Simulation summary

* rutile GeO₂ (P4₂/mnm), Y replacing Ge (YGe), charge +1, spin 1, about C2v symmetry, nucleus: Ge with 6 O at 1.79 to 1.94 Å, 1.94 Å from the atom with the most spin, mean of 2 alike: hybrid DFT (HSE06) ⁷³Ge NQCC (eQV_zz/h) 29.8 MHz, quadrupolar asymmetry parameter η_Q 0.60, spin density integrated over the atom's Voronoi cell -0.009 electrons, s contribution to the site's PAW-sphere spin magnetisation -0.003 electrons, spin-up minus spin-down p occupation in the atom's PAW sphere -0.007 electrons, N_d↑ − N_d↓ in the atom's PAW sphere -0.002 electrons